DFT results

At the r²SCAN+U+rVV10 level, K2VBr5 [C2, No. 5] shows a theoretical E_gap of 1.86 eV. According to r²SCAN+rVV10, Na2GaPuBr6 [R3, No. 146] has a distance to the convex hull of 70 meV per atom, an E_coh of 3.35 eV atom⁻¹, a density ρ of 4.38 g/cc and a ΔE_f with SOC of -1.546 eV atom⁻¹. At the hybrid DFT (HSE06) level, Sm3TaO7 [C2221] (remark: 4f levels left out) shows a theoretical E_gap of 5.12 eV. At the DFT (r2SCAN) level, the 119Sn Mössbauer parameters of Sc5SnS4 [I4/m, No. 87] shows a Sn isomer shift δ (vs. CaSnO3 or SnO2) of 1.97 mm/s, a QS(Sn) of 0.06 mm/s, a Sn-site V_zz of -0.74 ×10²¹ V/m² and a η_Q(Sn) of 0.00. At the r²SCAN+rVV10 shifted to the HSE06 gap level, C15H17N3OS [P-1, No. 2] shows an E_onset (direct absorption, α = 1/μm) of 3.40 eV, a theoretical absorption onset relative to the band gap of 0.01 eV, an E_onset (direct absorption, α = 10/μm) of 3.41 eV, a direct absorption coefficient at 589 nm of 0.00 per μm and an ideal PCE at 0.5 μm absorber thickness (direct transitions only) of 1.7 %. According to DFT (r2SCAN), NbZn4 [Imma, No. 74] has an avg. Bader vol. (Nb) of 15.8 Å^3 and an avg. Bader vol. (Zn) of 14.5 Å^3. According to r²SCAN+rVV10 shifted to the HSE06 gap, C11H16Cl2N2O2Zn [P-1, No. 2] has a refractive index at 589 nm at 41° to the c axis of 1.62, a 589 nm refractive index along an indicatrix axis inclined at 47° to a of 1.84 and a 589 nm refractive index along an indicatrix axis inclined at 50° to a of 1.98. According to hybrid DFT (HSE06), BaYCuTe3 [P21/m] has a theoretical minimum vertical gap between the valence and conduction bands of 1.02 eV, a theoretical E_g (with SOC) of 0.86 eV and a theoretical lowest direct bandgap including spin-orbit interaction of 0.86 eV. At the DFT (r2SCAN) level, Y2Pt2Al3 [C2/m] shows an Y 4d PDOS at E_F (states/eV/Y atom) of 0.81, a Pt 5d PDOS at E_F (states/eV/Pt atom) of 0.18 and an Al 3p PDOS at E_F (states/eV/Al atom) of 0.37. According to r²SCAN+U, AcCr(PO4)2 [P-3, No. 147] has a hole effective mass m_h* in the (001) plane of 9.0 m₀ and a hole effective mass along [001] of 2.5 m₀. According to r²SCAN+rVV10, C18H22CoN4O16 [P-1, No. 2] has a m_e* (4° from [1−10]) of 5.4 m₀ and a m_e* (15° from [110]) of 12 m₀. According to r²SCAN+rVV10, Ba4SbTe2 [I4_1/amd, No. 141] has a per-atom electron population of the occupied Ba(5p) states of 6.0, a DOS-weighted average of E − E_F over occupied Ba 5p states of -14.79 eV, a per-atom electron population of the occupied Sb(5s) states of 1.8, a DOS-weighted average of E − E_F over occupied Sb 5s states of -8.99 eV, a per-atom electron population of the occupied Sb(5p) states of 4.9 and a DOS-weighted average of E − E_F over occupied Sb 5p states of -2.12 eV. At the DFT (r2SCAN) level, Nb4BC2 [Cmcm, No. 63] shows a 400–700 nm absorption cross section per volume of a sphere in water in the small-particle limit of 13 μm²/μm³ and a 700–1350 nm absorption cross section per volume of a sphere in water in the small-particle limit of 3.8 μm²/μm³. According to DFT (r2SCAN), MgRhCuIn [F-43m] has a minimum Mg–Cu interatomic distance of 2.73 Å, a minimum Mg–Rh interatomic distance of 2.73 Å and a minimum Rh–In interatomic distance of 2.73 Å. According to r²SCAN shifted to the HSE06 gap, Cs4Pd(PO4)2 [P-1] has a refractive index extrapolated to infinite wavelength of 1.65, an optical permittivity ε_opt of 2.73, an optical constant n at 589 nm of 1.67, an optical birefringence (λ → ∞) of 0.123, a birefringence at 589 nm of 0.143 and an Abbe number of 41. At the DFT (r2SCAN) level, NaBa2Ag2 [P4/mbm, No. 127] shows an avg. Bader vol. (Na) of 21.4 Å^3, an avg. Bader vol. (Ba) of 35.0 Å^3 and an avg. Bader vol. (Ag) of 45.2 Å^3.